molecular O2 at an interstitial site in a-InGaZnO4 with a reduced density of 4.75 g/cm³, charge -1, as a superoxide ion, with O bonded to Zn at 2.09 Å, In at 2.23 Å, and O bonded to no metal by r²SCAN (remark: a learned potential made the glass) => length of the O-O bond 1.333 Å, highest harmonic LVM wavenumber of the defect in a rigid host 1143 cm⁻¹, mean atoms-in-molecules (AIM) charge of that oxygen -0.38 e